Compound & Space group & System & Functional & Remark & Magnetization M [μB/atom] \\
\hline
(100) Rb$_2$CrCl$_4$ surface & No. 139 & 5.0 Å thin film & r2SCAN & - & 0.57 \\
(001) Pt$_2$NiCu$_3$ surface & No. 141 & 5.5 Å thin film & r2SCAN+rVV10 & doubtful & 0.22 \\
(100) IrRh$_2$Co$_4$ surface & No. 12 & 12.7 Å thin film & r2SCAN & - & 1.43 \\
MnS$_5$F & No. 1 & - & HSE06 & - & 0.52 \\
FeInGaSe4 & I-4 & - & HSE06 & - & 0.57 \\
VH$_4$O$_2$Cl$_2$ & No. 12 & - & MS-B86bl & not the ground state; doubtful: it relaxed to a cell whose proportions differ from the given one's by over 8% & 0.33 \\
HfTi$_3$CrN$_4$ & No. 8 & - & HSE03 & - & 0.14 \\
Mg2Y4MnCrB2 & I4/mmm & - & HSE06 & - & 0.47 \\
Pt$_6$Ni$_2$Al & - & (001)-cut slab, approximately 8 Å thick, indexed in the ordered unit cell, with Pd on the outermost Pt sites & HSE06 & - & 0.40 \\
(100) Sr$_2$CoTcO$_6$ surface & No. 87 & 5.5 Å thin film & N12 & not the ground state & 0.20 \\
(010) Pt$_3$Ni$_2$Al surface & No. 65 & 17.4 Å thin film & HSE06 & doubtful: the cells may be in different spin or electronic states, so their differences needn't come from the stated change & 0.45 \\
(110) B2 SmRh surface & - & 7.2 Å thin film & PBEsol & - & 2.73 \\
(110) Nb$_5$Mn$_4$Ru surface & No. 123 & 4.3 Å thin film & HISS & - & 0.67 \\
(001) V$_2$MoO$_6$ surface & No. 136 & 12.3 Å thin film & PBEsol & - & 0.06 \\
TiPtCo$_2$ & No. 11 & - & r2SCAN & - & 0.68 \\
DyCuAs$_2$ & No. 129 & - & PBEsol+SOC & - & 1.18 \\
(110) MnAuCuAl surface & No. 216 & 6.5 Å thin film & PBEsol & - & 0.99 \\
(110) MnRhNiAl surface & No. 216 & 8.3 Å thin film & PBEsol & - & 1.05 \\
CoPt3Ni2 & Cmmm & (010) surface, 11.4 Å film & WC & - & 0.75 \\
VNbO4 & I41/a & - & BEEF-vdW & - & 0.33 \\
Sc3FeC4 & Immm & - & HSE06 & - & 0.29 \\
(001) TiVO$_4$ surface & No. 11 & 17.9 Å thin film & LDA+U & - & 0.17 \\
La3Co3Bi & P63/m & - & PBEsol & doubtful & 0.29 \\
BaScIrO6 & P312 & (11-20) surface, 8.0 Å film & HSE06 & - & 0.07 \\